{"compound": "CdTlBr3(0 0 1)", "space_group": "Pnma, #62", "system": "7.6 Å film", "method": "SG4", "remark": "doubtful: it includes the strain energy of another functional's geometry", "surface energy σ [J/m2]": 0.05}
{"compound": "PtLaGe3(1 0 0)", "space_group": "I4mm, #107", "system": "6.7 Å film", "method": "HISS", "remark": "doubtful: it includes the strain energy of another functional's geometry", "surface energy σ [J/m2]": 0.91}
{"compound": "FeNi6", "space_group": "R-3", "system": "(10-11) surface, 12.3 Å film", "method": "DFT-r2SCAN", "surface energy σ [J/m2]": 2.62}
{"compound": "PtCs4O4(0 1 0)", "space_group": "C2/m, #12", "system": "6.6 Å film", "method": "DFT-HSE06", "remark": "doubtful: it includes the strain energy of another functional's geometry", "surface energy σ [J/m2]": 0.30}